DFT results

According to transition-state theory on r2SCAN+rVV10 (no better than guessing on published processes), the initial uptake of TiI4 with no inhibitor on uncovered TiN(100) vs. amorphous Si$_{3}$N$_{4}$ functionalized with NH$_{2}$ at 4.3/nm² and NH at 4.3/nm² (10 Pa precursor partial pressure) (remark: this method missed its lab check on sticking probabilities; first steps on ideal surfaces, not a film's selectivity; one patch of a glass that a learned potential made; the slab has a lower form; this approach missed its lab check on selectivity; uptake on TiN(100) may be too high) has a log₁₀(r(TiN(100))/r(Si$_{3}$N$_{4}$)), T = 250 °C of 0.2, a log₁₀(r(TiN(100))/r(Si$_{3}$N$_{4}$)), T = 400 °C of 1.2 and a log₁₀(r(TiN(100))/r(Si$_{3}$N$_{4}$)), T = 550 °C of 2.1.